Zn2PAt [#122]
functional: DFT-HSE06
theoretical lowest direct bandgap: 2.18 eV
theoretical band gap including spin-orbit coupling: 1.70 eV
theoretical lowest direct energy gap with spin–orbit effects: 1.70 eV

MgMnIn2Br6 [P-1]
functional: DFT-HSE06
theoretical lowest direct bandgap: 3.67 eV

Mg7(HAsO4)4(AsO4)2 [#2]
functional: DFT-HSE06
theoretical lowest direct bandgap: 5.78 eV
theoretical band gap including spin-orbit coupling: 5.63 eV

SrAu2(SO4)4 [#70]
functional: DFT-HSE06
theoretical lowest direct bandgap: 3.55 eV
theoretical band gap including spin-orbit coupling: 3.58 eV
theoretical lowest direct energy gap with spin–orbit effects: 3.63 eV

Pr2NF3 [#12]
functional: DFT-HSE06
remark: 4f levels left out
theoretical lowest direct bandgap: 4.20 eV

YWO4 [#65]
functional: DFT-HSE06
theoretical lowest direct bandgap: 2.32 eV

K6SrO4 [#186]
functional: DFT-HSE06
theoretical lowest direct bandgap: 3.35 eV
theoretical band gap including spin-orbit coupling: 3.34 eV

RbInZrBr6 [#163]
functional: r2SCAN+rVV10
theoretical lowest direct bandgap: 2.35 eV

ZnMo2O4 [#1]
functional: DFT-HSE06
theoretical lowest direct bandgap: 2.47 eV

ClF3 [#62]
functional: DFT-HSE06
theoretical lowest direct bandgap: 4.90 eV
theoretical band gap including spin-orbit coupling: 4.87 eV

NaLi2BO3 [#14]
functional: DFT-HSE06
theoretical lowest direct bandgap: 5.93 eV
theoretical band gap including spin-orbit coupling: 5.90 eV

CaAlSiN3 [#4]
functional: DFT-HSE06
theoretical lowest direct bandgap: 4.77 eV
theoretical band gap including spin-orbit coupling: 4.74 eV
expt.: CaAlSiN3 (orthorhombic, Cmc21): band gap 4.91 eV

AgRuO4F [#12]
functional: DFT-HSE06
theoretical lowest direct bandgap: 0.59 eV
theoretical band gap including spin-orbit coupling: 0.53 eV
theoretical lowest direct energy gap with spin–orbit effects: 0.57 eV

LiZnRhF6 [#102]
functional: DFT-HSE06
theoretical lowest direct bandgap: 4.36 eV
theoretical band gap including spin-orbit coupling: 4.24 eV

Gd4O4(BO3)Cl [#14]
functional: DFT-HSE06
theoretical lowest direct bandgap: 6.20 eV

FrCoCl3 [#194]
functional: DFT-HSE06
theoretical lowest direct bandgap: 4.40 eV
theoretical band gap including spin-orbit coupling: 4.34 eV